r²SCAN predicts that Sr2Ca(PO4)2 [R-3m] has a single-crystal elastic constant C11 of 167 GPa, a single-crystal elastic constant C12 of 68.4 GPa, a single-crystal elastic constant C13 of 56.7 GPa, a single-crystal elastic constant C33 of 217 GPa, a single-crystal elastic constant C44 of 44.3 GPa and a single-crystal elastic constant C14 of -5.5 GPa.
r²SCAN gives CoCuGa2 [P4/mmm] a single-crystal elastic constant C11 of 185 GPa, a single-crystal elastic constant C12 of 135 GPa, a single-crystal elastic constant C13 of 125 GPa, a single-crystal elastic constant C33 of 202 GPa, a single-crystal elastic constant C44 of 85.2 GPa and a single-crystal elastic constant C66 of 70.1 GPa.
r²SCAN predicts that Ti2VSe4 [Cm] has a single-crystal elastic constant C46 of 6.8 GPa.
r²SCAN gives Ca3Zn4Ga2 [C2/m] a single-crystal elastic constant C44 of 42.7 GPa, a single-crystal elastic constant C55 of 25.7 GPa, a single-crystal elastic constant C66 of 42.6 GPa, a single-crystal elastic constant C15 of -16.7 GPa, a single-crystal elastic constant C25 of 0.5 GPa and a single-crystal elastic constant C35 of -17.8 GPa.
r²SCAN predicts that Cr2N [Pbcn] has a single-crystal elastic constant C11 of 313 GPa, a single-crystal elastic constant C12 of 56.8 GPa, a single-crystal elastic constant C13 of 127 GPa, a single-crystal elastic constant C22 of 347 GPa, a single-crystal elastic constant C23 of 41.3 GPa and a single-crystal elastic constant C33 of 307 GPa.
r²SCAN predicts that MnPdAuIn [F-43m] has a single-crystal elastic constant C11 of 134 GPa, a single-crystal elastic constant C12 of 124 GPa and a single-crystal elastic constant C44 of 62.0 GPa.
r²SCAN gives LaPt3P [I4mm] a single-crystal elastic constant C11 of 232 GPa, a single-crystal elastic constant C12 of 128 GPa, a single-crystal elastic constant C13 of 132 GPa, a single-crystal elastic constant C33 of 263 GPa, a single-crystal elastic constant C44 of 68.8 GPa and a single-crystal elastic constant C66 of 61.5 GPa.
r2SCAN+rVV10 predicts that NO3Br [P212121] has a single-crystal elastic constant C11 of 14.0 GPa, a single-crystal elastic constant C12 of 14.0 GPa, a single-crystal elastic constant C13 of 8.4 GPa, a single-crystal elastic constant C22 of 18.2 GPa, a single-crystal elastic constant C23 of 1.9 GPa and a single-crystal elastic constant C33 of 70.1 GPa.
r2SCAN+U predicts that CeCu3Mn4O12 [Im-3] has a single-crystal elastic constant C11 of 309 GPa, a single-crystal elastic constant C12 of 165 GPa and a single-crystal elastic constant C44 of 99.3 GPa.
r²SCAN predicts that Chevrel phase InMo6S8 has a single-crystal elastic constant C15 of 10.7 GPa.
r²SCAN gives In2GeS4 [C2/m] a single-crystal elastic constant C44 of 19.8 GPa, a single-crystal elastic constant C55 of 28.6 GPa, a single-crystal elastic constant C66 of 33.3 GPa, a single-crystal elastic constant C15 of 1.0 GPa, a single-crystal elastic constant C25 of -13.7 GPa and a single-crystal elastic constant C35 of -7.8 GPa.
r2SCAN+rVV10 gives C34H42Cl2N2 [P-1] a single-crystal elastic constant C11 of 20.7 GPa, a single-crystal elastic constant C12 of 6.5 GPa, a single-crystal elastic constant C13 of 5.8 GPa, a single-crystal elastic constant C22 of 21.4 GPa, a single-crystal elastic constant C23 of 7.8 GPa and a single-crystal elastic constant C33 of 23.1 GPa.
r²SCAN gives ScAg2Zn2 [Cm] a single-crystal elastic constant C46 of -9.4 GPa.
r2SCAN+U predicts that SrMo3(BO3)4 [P1] has a single-crystal elastic constant C11 of 331 GPa, a single-crystal elastic constant C12 of 116 GPa, a single-crystal elastic constant C13 of 102 GPa, a single-crystal elastic constant C22 of 302 GPa, a single-crystal elastic constant C23 of 111 GPa and a single-crystal elastic constant C33 of 268 GPa.
r²SCAN predicts that BaPtRhO6 [P312] has a single-crystal elastic constant C11 of 179 GPa, a single-crystal elastic constant C12 of 101 GPa, a single-crystal elastic constant C13 of 64.8 GPa, a single-crystal elastic constant C33 of 111 GPa, a single-crystal elastic constant C44 of 34.0 GPa and a single-crystal elastic constant C15 of 13.0 GPa.
r²SCAN gives KSc2F7 [Cmmm] a single-crystal elastic constant C44 of 18.0 GPa, a single-crystal elastic constant C55 of 22.9 GPa and a single-crystal elastic constant C66 of 33.5 GPa.
r²SCAN predicts that ScNi4Ga [Cmmm] has a single-crystal elastic constant C44 of 53.3 GPa, a single-crystal elastic constant C55 of 91.4 GPa and a single-crystal elastic constant C66 of 70.7 GPa.
r2SCAN+U+rVV10 predicts that NiC4O4·4H2O [C2/c] has a single-crystal elastic constant C44 of 2.2 GPa, a single-crystal elastic constant C55 of 9.9 GPa, a single-crystal elastic constant C66 of 36.8 GPa, a single-crystal elastic constant C15 of 6.9 GPa, a single-crystal elastic constant C25 of 3.8 GPa and a single-crystal elastic constant C35 of 0.5 GPa.
r²SCAN gives La2Pd3AuGa4 [P-4m2] a single-crystal elastic constant C11 of 153 GPa, a single-crystal elastic constant C12 of 63.5 GPa, a single-crystal elastic constant C13 of 97.9 GPa, a single-crystal elastic constant C33 of 136 GPa, a single-crystal elastic constant C44 of 31.6 GPa and a single-crystal elastic constant C66 of 3.2 GPa.
r²SCAN gives K2S2O8 [P-1] a single-crystal elastic constant C11 of 43.4 GPa, a single-crystal elastic constant C12 of 18.9 GPa, a single-crystal elastic constant C13 of 15.4 GPa, a single-crystal elastic constant C22 of 25.0 GPa, a single-crystal elastic constant C23 of 14.0 GPa and a single-crystal elastic constant C33 of 55.1 GPa.
r²SCAN predicts that Ag2MgSiSe3S [Cm] has a single-crystal elastic constant C46 of -0.2 GPa.
r2SCAN+U gives Ba2SrCr2O8 [P1] a single-crystal elastic constant C45 of 1.6 GPa, a single-crystal elastic constant C46 of 5.6 GPa and a single-crystal elastic constant C56 of -9.7 GPa.
r2SCAN+rVV10 gives Ba6Pd2Au [C2/m] a single-crystal elastic constant C46 of 1.7 GPa.
r²SCAN gives LaRhCuGa2 [P4/nmm] a single-crystal elastic constant C11 of 173 GPa, a single-crystal elastic constant C12 of 63.8 GPa, a single-crystal elastic constant C13 of 80.3 GPa, a single-crystal elastic constant C33 of 133 GPa, a single-crystal elastic constant C44 of 46.8 GPa and a single-crystal elastic constant C66 of 48.2 GPa.